Computed values

CuCoO2 [C2/m]
functional: r2SCAN+U with the gap of HSE06, with independent particles
film's extinction coefficient k at 248 nm: 0.57
film's refractive index n at 248 nm: 2.03